DFT results

At the SG4 level, the β-strontium cyanamide (11$\bar{2}$0) surface (R$\bar{3}$m) (slab thickness = 7.9 Å) (remark: doubtful: it includes the strain energy of another functional's geometry) shows a surface energy σ of 0.54 J m-2.

According to mBEEF, the wolframite-type scandium niobate (010) surface (P2/c) (slab thickness = 11.3 Å) (remark: doubtful: it includes the strain energy of another functional's geometry) has a surface energy σ of 0.87 J m-2.

According to r2SCAN+D3(BJ)+SOC, the Zn$_{2}$Pd$_{5}$Mg (100) surface (I4/mmm) (slab thickness = 4.1 Å) (remark: doubtful: it includes the strain energy of another functional's geometry) has a surface energy σ of 1.82 J m-2.

At the TM level, the (100) surface of BiPO$_{4}$ (bismuth phosphate) (Cmcm) (slab thickness = 7.0 Å) (remark: doubtful: it includes the strain energy of another functional's geometry) shows a surface energy σ of 0.54 J m-2.

According to LDA, the SnRuVTi (110) surface (F$\bar{4}$3m) (slab thickness = 11.1 Å) (remark: doubtful: it includes the strain energy of another functional's geometry) has a surface energy σ of 2.08 J m-2.

At the vdW-DF2 level, the (110) surface of WRhPt (I4mm) (7.8 Å film) (remark: doubtful: it includes the strain energy of another functional's geometry) shows a surface energy σ of 1.92 J m-2.

At the r2SCAN+D3(BJ)-ATM level, the tetragonal zircon bismuth vanadate (100) surface (I4$_{1}$/amd) (slab thickness = 11.0 Å) shows a surface energy σ of 0.48 J m-2.

At the HISS level, the InZnHf$_{2}$ (110) surface (P4/mmm) (slab thickness = 8.5 Å) (remark: doubtful: it includes the strain energy of another functional's geometry) shows a surface energy σ of 1.64 J m-2.

At the r2SCAN+SOC level, the PdRb$_{2}$P$_{2}$ (100) surface (Cmcm) (slab thickness = 9.7 Å) (remark: doubtful: it includes the strain energy of another functional's geometry) shows a surface energy σ of 0.43 J m-2.

According to HSE06, the Al$_{5}$FeRu$_{4}$ (110) surface (P4/mmm) (slab thickness = 8.4 Å) (remark: doubtful: it includes the strain energy of another functional's geometry) has a surface energy σ of 2.22 J m-2.

At the r2SCAN level, the Au$_{6}$RuHf$_{2}$ (001) surface (C2/m) (slab thickness = 18.5 Å) shows a surface energy σ of 1.47 J m-2.

At the r2SCAN level, the (001) surface of CuZrF$_{6}$ (copper(II) hexafluorozirconate) (C2/m) (slab thickness = 4.1 Å) shows a surface energy σ of 0.25 J m-2.